{"compound": "a-SiO2 (4.1 OH/nm²)", "system": "reaction O-H* + Hf(MeCp)2Me(OMe) → O-Hf(MeCp)2(OMe)* + CH4 (Hf(MeCp)2Me(OMe) = methoxo(methyl)bis(methylcyclopentadienyl)hafnium) at a full inhibitor layer of (dimethylamino)trimethylsilane (bound by SiMe3(NMe2) + H* → SiC3H9* + C2H7N; 2.8 per nm²), 1.45 nm² cell, gas at 10 Pa", "method": "transition-state theory on rev-vdW-DF2//r²SCAN+rVV10", "remark": "not checked against measurements; a structure isn't fully relaxed; from a constrained structure, not a true saddle; one patch of a glass that a learned potential made; the slab has a lower form; with estimated vibrations", "log10 of the rate constant of the reaction from the adsorbed state in s⁻¹ (250 °C)": -23.5}